{"formula": "ordered HfIn₀.₅Al₀.₅", "sg": "P4/mmm, #123", "xc": "PET-OMAD-S (machine-learned potential)", "bulk modulus [GPa]": 107}
{"formula": "PtNi₂Cu₃Al₆", "sg": "I4mm, #107", "xc": "PET-OMat-S (machine-learned potential)", "bulk modulus [GPa]": 141}
{"formula": "CsCuAs", "sg": "C2/m, #12", "xc": "SevenNet-0 (machine-learned potential)", "bulk modulus [GPa]": 16}
{"formula": "Ti₆MoCo₅", "sg": "Immm, #71", "xc": "r2SCAN", "remark": "doubtful", "bulk modulus [GPa]": 160}
{"formula": "TaNbSn4", "sg": "I422", "xc": "PBEsol", "bulk modulus [GPa]": 110}
{"formula": "Mn₂HfZr₂S₈", "sg": "C2/m, #12", "xc": "PET-OMat-S (machine-learned potential)", "bulk modulus [GPa]": 54}
{"formula": "MnCo3", "sg": "I4/mmm", "xc": "MEAM (force field)", "bulk modulus [GPa]": 189}
{"formula": "Zr₄Zn₂S", "sg": "C2/m, #12", "xc": "PBEsol", "bulk modulus [GPa]": 121}